First-principles data

Crystal & Case & Functional & Remark & Result \\
\hline
anatase TiO$_2$ co-doped with 1 In on Ti and 1 F on O sites per 16 formula units & minimum-energy arrangement among those tried, cell and ions relaxed to zero stress, Pmm2 & r2SCAN+rVV10 & not checked against measurements & average bond length d$_{av}$ of Ti 1.942 angstrom; Ti effective coordination number 5.9; average bond length d$_{av}$ of In 2.121 angstrom; In effective coordination number 5.8 \\
(Ca, Zr) co-substituted perovskite SrTiO$_3$ (6 Ca on Sr sites and 6 Zr on Ti sites per 8 formula units) & one SQS supercell relaxed to zero stress, P1 symmetry & r2SCAN+rVV10 & not checked against measurements & average bond length d$_{av}$ of Ti 1.952 angstrom; shortest bond distance involving titanium 1.828 angstrom; Ti effective coordination number 5.3; largest deviation of Ti from its ideal lattice site 0.16 angstrom; largest deviation of O from its ideal lattice site 0.71 angstrom \\
anatase TiO2 with 1 Bi for Ti and 1 Ta for Ti in 16 formula units & lowest arrangement found, stress-free, space group P1 & r2SCAN+rVV10 & not checked against measurements & average bond length d$_{av}$ of Ti 1.942 angstrom; shortest bond distance involving titanium 1.720 angstrom; Ti effective coordination number 5.7; largest deviation of Ti from its ideal lattice site 0.27 angstrom; average bond length d$_{av}$ of Bi 2.249 angstrom; shortest bond distance involving bismuth 2.183 angstrom \\
TiO$_2$:C (α-PbO$_2$ structure, 1 C_Ti in the 16-f.u. cell) & P1 symmetry, relaxed to zero stress & r2SCAN+rVV10 & not checked against measurements; the α-PbO2-type cell's phonons weren't tested & average bond length d$_{av}$ of Ti 1.933 angstrom; Ti effective coordination number 5.4; average bond length d$_{av}$ of C 1.291 angstrom; C effective coordination number 3 \\
rutile-structured TiO$_2$ with Ti-site co-substitution of 1 Y and 1 V per 16-f.u. supercell & most stable of the configurations tested, unstressed, P1 space group & r2SCAN+rVV10 & not checked against measurements; the rutile cell can't hold a distortion that may lower it & average bond length d$_{av}$ of Ti 1.951 angstrom; shortest bond distance involving titanium 1.826 angstrom; Ti effective coordination number 5.8; largest deviation of Ti from its ideal lattice site 0.21 angstrom; average bond length d$_{av}$ of V 1.797 angstrom; shortest bond distance involving vanadium 1.735 angstrom \\